Simulation summary

ordered Mg₀.₆Zn₀.₄O(100) (C2/m), 17.3 Å film | PBE | calculated band gap: 0.16 eV
ordered GaP₀.₅Sb₀.₅(11-20) (R3m), 8.1 Å film | PBEsol | calculated direct gap Eg,dir: 1.287 eV
Sc₂Al₂SiO₈ (Cm) | PBE | formation enthalpy: -3.00 eV per atom
SnGe₂Si₃N₈ (Pm), neutral Ge vacancy (site 1 of 2), 28-atom cell | r2SCAN | net magnetic moment of the simulation cell (spin only): 4 Bohr magnetons | highest spin moment of any atom: 0.739 Bohr magnetons
Co₃Fe (Pm-3m), neutral Fe on the Co site, 32-atom cell, Co-rich | PBEsol | energy of formation: 0.05 eV
FeNiB2 (Amm2), (010) surface, 5.8 Å film | PBE | surface energy γ: 2.85 J/m²
ordered Ba₀.₅Sr₀.₅F₂(11-20) (R-3m), 6.4 Å film | PBE | mean nearest-neighbour (NN) spacing: 2.514 Å | film thickness t from the outermost nuclear positions: 4.309 Å | minimum interatomic distance: 2.428 Å
chalcopyrite AgAlSe₂(110), 10.7 Å film | PBE | surface energy γ: 0.31 J/m²
α-SnO | PBE+D3(BJ) | density of states within about 0.2 eV of the Fermi energy: 0.041 states/eV per atom
BiSbSTe₂ (R3m), two-dimensional structure, 3 layers | PBE+D3(BJ) (remark: doubtful: the gap is so narrow that the bands may be crossed or inverted) | calculated direct gap Eg,dir: 0.043 eV
rock-salt ZrC(001) (Fm-3m), 14.1 Å film | PBEsol (remark: doubtful: it includes the strain energy of another functional's geometry) | surface energy γ: 1.82 J/m² [experimental value: ZrC (Fm-3m): mean surface energy = 0.9 J/m²]
AuSn₂(111) (Fm-3m), 15.4 Å film | revPBE (remark: doubtful) | density of states within about 0.2 eV of the Fermi energy: 0.543 states/eV per atom
Cu₂HfP₂ (P-3m1), Te substituting for P, 1 in 12 | PBEsol | a: 3.793 Å | c: 6.160 Å | mean dopant–neighbour distance over the 7 closest atoms: 2.788 Å | volume change per atom: 3.361 %
ordered W₀.₅Mo₀.₅S₂ (P-6m2), Sb substituting for W, 1 in 4 | PW91 (remark: doubtful: it includes the strain energy of another functional's geometry) | substitution energy: 5.48 eV
ordered Hf₀.₅Zr₀.₅Se₂ (C2/m), two-dimensional structure, 2 layers | PBEsol | electron affinity: 5.18 eV
KNdO₂(11-20) (R-3m), 5.4 Å film | MACE-MPA-0 (machine-learned potential) | surface energy γ: 1.02 J/m²
InSbSeTe2 (R3m) | PBE+D3(BJ) | atomic volume: 29.1 Å3/atom
NbSe₂, Bi substituting for Nb in a sheet, 25% Bi | LDA (VWN) (remark: doubtful) | density of states within about 0.4 eV of the Fermi energy: 0.544 states/eV per atom
CdSb(100) (Pbca), 12.8 Å film | vdW-DF-cx | electron affinity: 3.93 eV
BiSbTe3, neutral Bi-on-Sb antisite in a sheet, 20-atom cell | PBE+rVV10L | electron affinity: 4.29 eV
Cu₂TlInSe₄ (I-4), Zn substituting for Cu (site 2 of 2), 1 in 8 | PBEsol (remark: doubtful: it includes the strain energy of another functional's geometry) | substitution energy: -0.62 eV
Sn₂SiGe₃ (P3m1), Al substituting for Sn (site 2 of 2), 1 in 8 | optB88-vdW (remark: doubtful: it includes the strain energy of another functional's geometry) | substitution energy: -0.28 eV
VSe2 (P-3m1) | PET-OMat-S (machine-learned potential) (remark: not the ground state; doubtful: it includes the strain energy of another functional's geometry) | formation enthalpy: -0.67 eV per atom
NiAg₃ (P4/mmm) | LDA (remark: doubtful) | density of states within about 0.2 eV of the Fermi energy: 0.544 states/eV per atom